Compound	Space group	Case	Method	Remark	Defect formation energy [eV]
monoclinic ordered In₀.₅Ga₀.₁₂₅Al₀.₃₇₅N	Cm	neutral Ga on the Al site (GaAl) (site 1 of 3), 32-atom cell, from the pure elements	GGA-PBEsol	-	1.71
Cd2Zn3Te5	R3m	neutral Cd vacancy (site 1 of 2), 40-atom cell, from the pure elements	r²SCAN	-	2.53
orthorhombic Ta₂NbVO₁₀ (tantalum niobium vanadium oxide)	Amm2	neutral missing O atom (Va_{O}) (site 1 of 6), 28-atom cell, from the pure elements	GGA-PBEsol	-	4.43
trigonal Ga₃Al₃As₄Sb₂	P3m1	neutral Ga on the Al site (GaAl) (site 3 of 3), 48-atom cell, from the pure elements	HSE	doubtful: it includes the strain energy of another functional's geometry	0.12
Mg3Ag4Al	R-3m	neutral Ag vacancy (next to 6 Ag, 1 Al and 7 Mg), 32-atom cell, from the pure elements	HSE	doubtful: it includes the strain energy of another functional's geometry	0.70
tetragonal CaPd₂In₇ intermetallic	I4/mmm	neutral Ca on the Pd site (CaPd), 30-atom cell, from the pure elements	vdW-DF-cx	doubtful: it includes the strain energy of another functional's geometry	1.88
Ge5Si7	P2	neutral Ge vacancy (site 2 of 3), 48-atom cell, Ge-rich	r²SCAN+rVV10	doubtful: it includes the strain energy of another functional's geometry	3.65
rhombohedral AgCu₆ intermetallic	R3̄	neutral missing Cu atom (VCu), 28-atom cell, Cu-rich	GGA-PBEsol	-	1.16
rhombohedral Ti₅Ru₂C₃ (titanium ruthenium carbide)	R3̄m	neutral Ru on the Ti site (RuTi) (site 3 of 3), 40-atom cell, from the pure elements	PET-OMAD-S (machine-learned potential)	-	1.61
tetragonal LaAl₃Si (lanthanum aluminum silicide)	I4mm	neutral missing La atom (VLa), 25-atom cell, from the pure elements	MACE-MPA-0 (machine-learned potential)	-	2.80
orthorhombic ScNiAlO₄ (scandium nickel aluminum oxide)	Imma	neutral missing Al atom (VAl), 28-atom cell, from the pure elements	GGA-PBEsol	not the ground state	8.09
orthorhombic Mo₄Co₃ intermetallic	Cmmm	neutral Co on the Mo site (CoMo) (14-fold site), 28-atom cell, Co-rich	GGA-PBEsol	-	0.42
rhombohedral Co₃Sn₄ intermetallic	R3̄m	neutral missing Co atom (VCo) (next to 1 Co and 7 Sn), 28-atom cell, Sn-rich	r²SCAN	-	-0.39
monoclinic TaNb₄TiC₃ (tantalum niobium titanium carbide)	Cm	neutral missing C atom (VC) (next to 4 Nb and 2 Ti), 36-atom cell, from the pure elements	PET-OMat-S (machine-learned potential)	-	2.53
tetragonal ordered Mg₀.₅Cd₀.₂₅Zn₀.₂₅O	P4/mmm	neutral missing Mg atom (VMg) (site 2 of 2), 32-atom cell, from the pure elements	MACE-MPA-0 (machine-learned potential)	-	5.45
tetragonal SrRhGa₃ intermetallic	I4mm	neutral missing Rh atom (VRh), 25-atom cell, from the pure elements	DFT-LDA	doubtful: it includes the strain energy of another functional's geometry	1.81
tetragonal ZrPd₅Ga intermetallic	P4/mmm	neutral missing Pd atom (VPd) (12-fold site), 28-atom cell, from the pure elements	PET-MAD-S 1.6 (machine-learned potential)	-	1.95
trigonal YTlGeBr₆	P312	neutral native Tl interstitial (Tlᵢ), 27-atom cell, from the pure elements	LAK	doubtful: it includes the strain energy of another functional's geometry	1.35
hexagonal Ni₂Ge (nickel germanide)	P6̄2m	neutral missing Ni atom (VNi) (12-fold site), 27-atom cell, Ge-rich	GGA-PBEsol	-	0.22
Ni2GaGeO6	R3	neutral O vacancy (site 1 of 2), 40-atom cell, from the pure elements	GGA-PBEsol	-	3.26
tetragonal Ti₂Pt₉In intermetallic	P4/mmm	neutral In on the Pt site (InPt) (site 2 of 4), 24-atom cell, from the pure elements	optB88-vdW	doubtful: it includes the strain energy of another functional's geometry	1.20
cubic K₂NbRuO₆ (potassium niobium ruthenium oxide)	Fm3̄m	neutral missing K atom (VK), 30-atom cell, from the pure elements	r²SCAN+rVV10	-	4.20
monoclinic ordered Cd₀.₄Zn₀.₆S₀.₂Se₀.₈	C2	neutral Se on the S site (SeS), 40-atom cell, from the pure elements	SG4	doubtful: it includes the strain energy of another functional's geometry	0.09
cubic YMn₇O₁₂ (yttrium manganese oxide)	Im3̄	neutral missing O atom (VO), 40-atom cell, from the pure elements	r²SCAN	not the ground state	4.13